Calculated properties

| Compound | Symmetry | System | Method | Remark | Result |
|---|---|---|---|---|---|
| La2O3 | P-3m1 | A-type structure, in shear on (11-20) along [0001], other stresses relaxed | HSE06 on r2SCAN geometries | the indices depend on the axes' setting, which may be turned 180° about c from the usual one; on a coarse k-mesh that may miss the band edges | band gap (at r2SCAN's highest stress) 4.61 eV |
| InGaZnO4 in the amorphous state | - | O atom (bonded to 2 In and 2 Zn; 2.63 Å from the defect) at an O vacancy holding one H (charge -1; as H on metal; the missing O was bonded to 3 In and 1 Zn; nearest metals Zn at 1.6 Å, In at 1.9 Å, In at 2.4 Å, In at 2.4 Å and Ga at 3.5 Å) | DFT-r2SCAN | such values missed their lab check; a learned potential made the glass; metals trap two of the electrons, and in HSE06 such forms are almost never as stable as charge +1 | quadrupole coupling C_Q of ¹⁷O -2.80 MHz; field-gradient asymmetry η 0.78 |
| amorphous SiO2 with 4.1 OH per nm² | - | reaction O-[C4H12NSi]* + RuCp2 → O-Ru(C5H5)* + [C4H12NSi]C5H5 (RuCp2 = bis(cyclopentadienyl)ruthenium) at a full inhibitor layer of bis(dimethylamino)dimethylsilane (bound by SiMe2(NMe2)2 + H* → SiC4H12N* + C2H7N; 2.1 per nm²), less one molecule per cell,, 1.45 nm² cell | HSE06-D3(BJ)//r2SCAN+rVV10 | not checked against measurements; a higher saddle may lie on the way; from a constrained structure, not a true saddle; one patch of a glass that a learned potential made; the reference layer relaxed to a lower form; the slab has a lower form | transition-state energy (relative to the separated reactants) 3.22 eV; activation barrier (from the adsorbed state) 4.03 eV |
| gas-phase reaction AgCp + H2O → Ag(OH) + CpH | - | - | transition-state theory on ωB97M-V//PBE0-D3(BJ) | not checked against measurements; the saddle lies below the separated products; the barrier from the reactants' complex may be much higher | log10 of the rate per molecule in s⁻¹ under 100 Pa of the co-reactant (200 °C) 0.6; log10 of the rate per molecule in s⁻¹ under 100 Pa of the co-reactant (300 °C) 0.9; log10 of the rate per molecule in s⁻¹ under 100 Pa of the co-reactant (400 °C) 1.2 |
| Ti3Rh2In3 | P-62m | r2SCAN structure | PBEsol + Boltzmann transport with a constant mean free path | the same calculation in r2SCAN missed its lab check; a component's sign depends on the scattering that is assumed; so anisotropic that a polycrystal's value can lie far from the mean | ordinary weak-field Hall coefficient at 295 K (negative if electron-like) (field along a) -2.08 ×10⁻¹⁰ m³/C; ordinary weak-field Hall coefficient at 295 K (negative if electron-like) (field along c) -20.7 ×10⁻¹⁰ m³/C; ordinary weak-field Hall coefficient at 295 K (negative if electron-like) (averaged over directions) -8.28 ×10⁻¹⁰ m³/C |
| 0.25 ML O(fcc)/Ir(111)-(2×2) | - | Zr atom (bonded to 3 N and 5 C, and to O of the surface) of intact adsorbed ZrCp(NMe2)3, coverage 0.98 per nm² | r2SCAN ΔSCF on r2SCAN+rVV10 geometries | not checked against measurements; less sure for a transition metal in a compound | core-level Zr 3d5/2 binding-energy shift (relative to Zr bonded to 3 N and 5 C in gaseous ZrCp(NMe2)3, after adding the adsorbate-free surface's work function) 0.67 eV; initial-state part of the Zr 3d5/2 shift (relative to Zr bonded to 3 N and 5 C in gaseous ZrCp(NMe2)3, after adding the adsorbate-free surface's work function) 2.53 eV; final-state (screening) part of the Zr 3d5/2 shift (relative to Zr bonded to 3 N and 5 C in gaseous ZrCp(NMe2)3, after adding the adsorbate-free surface's work function) -1.86 eV |
| the reaction MoCl2* → MoCl* + Cl* on Mo(110) | - | - | optB88-vdW//rev-vdW-DF2 | the same calculation in rev-vdW-DF2 missed its lab check | activation barrier from the adsorbed reactant 0.40 eV |
| O atom elimination from TaO2F upon gas-phase electron capture to leave the TaOF⁻ anion | - | - | PBE0-D3(BJ)//ωB97X-D3(BJ) | not checked against measurements | thermochemical threshold energy at 0 K 5.09 eV |
| α-alumina | R-3c | migration of the Ga interstitial, path: the lowest for long-range travel, charge +3 | DFT-HSE06 | a rival form or path lies close; not checked against measurements | migration volume (positive if pressure raises the barrier) 6.8 Å³; slope of the migration barrier with tensile biaxial strain in the (001) plane 59 meV/%; slope of the migration barrier with tensile strain under uniaxial stress along [100] (minimum over orientations) -15 meV/%; slope of the migration barrier with tensile strain under uniaxial stress along [100] (maximum over orientations) 62 meV/% |
| Si-doped rocksalt Al0.67Sc0.33N with Si on 6.25% of cation sites and charge-compensating cation vacancies on 2.08% | - | stress-free, one quasi-random Al28Sc16Si3N48 cell | DFT-r2SCAN | the same calculation in r2SCAN+rVV10 missed its lab check | energy relative to the wurtzite phase 177.5 meV per formula unit |
| a-HfO2 between ruthenium (0001) contacts | - | Hf atom (bonded to 5 O at 2.09 to 2.15 Å and 2 Ru at 2.86 to 3.27 Å; 2.0 Å from the defect's centre; 2.6 Å into the amorphous HfO2 from the electrode's outer plane) at an O vacancy (2.2 Å into the amorphous HfO2 from the electrode's outer plane) in a stack | LAK ΔSCF on r2SCAN geometries | atoms' shifts narrowly missed their lab check; one small model of the interface; the stack has a lower, rebuilt form; includes a wider rearrangement of the stack; a final state screened by an electron from the metal, up to 1 eV under the poorly screened one; the frozen core made Hf's shifts 21% too large in test molecules | core-level Hf 4f binding-energy shift (relative to the same atom without the defect) -0.03 eV |
| Si(111) covered by 1 ML H (one per top Si atom) | - | etch step Cl2(g) → Cl (on a further Si) + Cl (on a further Si), with the surface's Si-Si and Si-Si parted (the first reaction of Cl2 near the Ge-Si back bond of (*Si)GeCl3), 1.15 nm² cell | transition-state theory on r2SCAN+rVV10 | this method missed its lab check on barriers; another bond may react more easily | log10 of the rate of crossing the barrier in s⁻¹ (from the gas at 1 Torr, per free site, 25 °C) -4.9; log10 of the rate of crossing the barrier in s⁻¹ (from the gas at 1 Torr, per free site, 250 °C) -1.8; log10 of the rate of crossing the barrier in s⁻¹ (from the gas at 1 Torr, per free site, 600 °C) 0.0; log10 of the rate constant of crossing the barrier in s⁻¹ (from the adsorbed state, 25 °C) 1.0; log10 of the rate constant of crossing the barrier in s⁻¹ (from the adsorbed state, 250 °C) 5.6; log10 of the rate constant of crossing the barrier in s⁻¹ (from the adsorbed state, 600 °C) 8.1 |
| B_1 on clean TiN(100) | - | - | r2SCAN+rVV10 | - | distance to the nearest N atom (at the easiest hop's saddle) 1.64 Å; height above the clean surface's outermost atom (at the easiest hop's saddle) 1.05 Å; Bader charge (at the easiest hop's saddle) 0.41 e; magnitude of its Hirshfeld spin moment (at the easiest hop's saddle) 0.00 μB |
| gaseous AsBr2 | - | name: arsenic dibromide | ωB97X-D3(BJ) | - | zero-point energy 0.046 eV |
| gas-phase reaction AsMe2 → AsMe + Me | - | - | a collision-limit estimate on ωB97M-V//PBE0-D3(BJ) | not checked against measurements | log10 of an upper bound on the high-pressure rate constant in s⁻¹ (200 °C) -10.3; log10 of an upper bound on the high-pressure rate constant in s⁻¹ (300 °C) -5.5; log10 of an upper bound on the high-pressure rate constant in s⁻¹ (400 °C) -2.1 |
| loss of one H atom from adsorbed CH3N to the Al/Ir-terminated IrAl(110) surface, leaving CH2N* and H* | - | - | harmonic transition-state theory on RPBE//rev-vdW-DF2 | - | log10 of the forward rate constant in s⁻¹ (200 °C) 4.5; log10 of the forward rate constant in s⁻¹ (300 °C) 6.0; log10 of the forward rate constant in s⁻¹ (400 °C) 7.0; log10 of the backward rate constant in s⁻¹ (300 °C, per site at unit coverages) 3.3 |
| Br⁻ production from gas-phase BrF by electron attachment with F atom loss | - | - | CCSD(T)//ωB97X-D3(BJ) | not checked against measurements | thermochemical threshold energy at 0 K -0.77 eV |
| reaction Cu(hfac)(vtms)* → Cu(vtms)* + hfac* on Al-terminated θ-CuAl2(001) precovered with 5.5 CH3 per nm² | - | 1.83 nm² cell, hfac: hexafluoroacetylacetonate, vtms: vinyltrimethylsilane, SiC5H12 | harmonic transition-state theory on rev-vdW-DF2 | this method missed its lab check on clean surfaces' barriers; the surface itself rearranges; the layer rearranges into a higher form than its reference, and a lower one may exist; may be too fast, as any rise to the separated fragments isn't counted | log10 of the reaction probability per collision from the gas (300 °C, if the layer doesn't block it) 0.0 |
| gas-phase reaction YBr3 → YBr2 + Br | - | - | a collision-limit estimate on ωB97M-V//PBE0-D3(BJ) | not checked against measurements | log10 of an upper bound on the high-pressure rate constant in s⁻¹ (200 °C) -32.3; log10 of an upper bound on the high-pressure rate constant in s⁻¹ (300 °C) -23.7; log10 of an upper bound on the high-pressure rate constant in s⁻¹ (400 °C) -17.6 |
| bare ruthenium(0001) | - | reaction [C4H9S]* + HfCp(OMe)3 → OMe* + [C4H9S]Hf(C5H5)(OMe)2 (HfCp(OMe)3 = (cyclopentadienyl)trimethoxohafnium) at a full inhibitor layer of butanethiol (bound by BuSH → C4H9S* + ½ H2; 5.7 per nm²), 1.57 nm² cell, gas at 10 Pa | transition-state theory on optB88-vdW//r2SCAN+rVV10 | not checked against measurements; from a constrained structure, not a true saddle; with estimated vibrations | log10 of the rate constant of the reaction from the adsorbed state in s⁻¹ (250 °C) -56.0 |
| monoclinic HfO2 | P21/c | Hg on Hf's site, net spin 0 μB at charge 0 and 1 μB at charge -1 | DFT-HSE06 | a lower electronic state was found; the carrier changes its orbital on the way; one vibration describes it poorly; from an extrapolated curve; such barriers missed their lab check, and real ones can be far lower | classical capture barrier from the configuration-coordinate curves (electron capture at charge 0) 0.00 eV |
| wurtzite AlN with Ca on 16.7% of the cation sites and Zr on 16.7% of the cation sites | - | (0001) film at +2% biaxial strain, one quasi-random Al32Ca8Zr8N48 cell, single domain | DFT-r2SCAN | not checked against measurements | elastic constant C11 250 GPa; elastic constant C12 115 GPa; elastic constant C13 106 GPa; elastic constant C33 188 GPa; elastic constant C44 91 GPa |
| gas-phase dissociative electron attachment e⁻ + TiCl4(OMe2) → TiCl3(OMe2) + Cl⁻ | - | - | ωB97M-V//ωB97X-D3(BJ) | not checked against measurements | thermochemical threshold energy at 0 K -0.75 eV |
| clean p(2×2)-reconstructed Si0.5Ge0.5(100) surface with asymmetric dimers | - | reaction PH2(tBu) → PH2* + tBu* (PH2(tBu) = (tert-butyl)phosphine), 1.22 nm² cell | HSE06-D3(BJ)//r2SCAN+rVV10 | not checked against measurements; one random arrangement of the alloy | reaction energy (from the separated reactants to the adsorbed products) -1.94 eV |
| NO/C54-TiSi2(131) adlayer (Si/Ti-terminated substrate, axes a < b < c) | - | 1.11 nm² cell | optB88-vdW//rev-vdW-DF2 | not checked against measurements; at best metastable in rev-vdW-DF2 | mean adsorption energy per adsorbate (negative if bound) (9.0 per nm²) -2.47 eV |
| cubic ZnO (100) slab model (rock salt, Fm-3m, 12 cation layers, no substrate) | - | bare | one-shot HSE06 on r2SCAN+rVV10 orbitals and geometries | this method missed its lab check; the k-mesh can miss a band edge | ionisation energy (from the bulk band edge, mean of both faces) 6.32 eV |
| GaP (gallium phosphide) | - | Sb dopant on a P site, neutral, 1e20 defects/cm³ | PBEsol (partly with r2SCAN force constants) + T-matrix and Boltzmann transport | the same calculation in r2SCAN missed its lab check | lattice thermal conductivity at 300 K (free paths limited by boundaries to 20 nm) 6.55 W/(m K); lattice thermal conductivity at 300 K (free paths limited by boundaries to 100 nm) 13.6 W/(m K); lattice thermal conductivity at 300 K (free paths limited by boundaries to 1000 nm) 24.2 W/(m K) |
| the gas-phase dissociative ionization e⁻ + Sc(SH)3 → Sc(SH)2⁺ + SH + 2 e⁻ | - | - | CCSD(T)//ωB97X-D3(BJ) | not checked against measurements | thermochemical threshold energy at 0 K 10.77 eV |
| wurtzite AlN | P63mc | Pt on Al's site, neutral, 3 unpaired electrons, averaged over directions | r2SCAN + T-matrix and Boltzmann transport | this method missed its lab check; leaves out scattering by the defect's spin or reorientation | lattice thermal conductivity at 300 K (1e17 defects/cm³) 341 W/(m K); lattice thermal conductivity at 300 K (1e18 defects/cm³) 323 W/(m K); lattice thermal conductivity at 300 K (1e19 defects/cm³) 261 W/(m K); lattice thermal conductivity at 300 K (1e20 defects/cm³) 122 W/(m K); lattice thermal conductivity at 300 K (1e21 defects/cm³) 28.2 W/(m K) |
| the gas-phase dissociative ionization e⁻ + GaCl2(SMe) → GaCl2 + SMe⁺ + 2 e⁻ | - | - | r2SCAN-D4//ωB97X-D3(BJ) | not checked against measurements | thermochemical threshold energy at 0 K 12.24 eV |
| a-Si3N4 with an areal density of 4.3 per nm² for NH2 and 4.3 per nm² for NH | - | reaction Ru(chd)(CO)3 → RuC9H8O3(NH2)* (in which the surface's Si-N bond parts, with what it took from the surface in brackets; Ru(chd)(CO)3 = tricarbonyl(1,3-cyclohexadiene)ruthenium) at a full inhibitor layer of acetylacetone (enol) (bound by Hacac + NH2* → C5H7O2* + NH3; 3.4 per nm²), less one molecule per cell,, 1.16 nm² cell | r2SCAN+rVV10 | one patch of a glass that a learned potential made; the slab has a lower form | reacting O-Si distance at the transition state 1.74 Å; reacting C-N distance at the transition state 1.33 Å; reacting Si-N distance at the transition state 2.38 Å |
| pair of neutral Cr and Br atoms in vacuum | - | lowest electronic state found, relative to the separate atoms | scalar-relativistic ωB97M-V | not checked against measurements | interaction energy (0.25 Å apart) 8856.9 eV; interaction energy (0.3 Å apart) 5798.0 eV; interaction energy (0.35 Å apart) 4005.0 eV; interaction energy (0.4 Å apart) 2721.3 eV; interaction energy (0.45 Å apart) 1904.7 eV; interaction energy (0.5 Å apart) 1378.4 eV |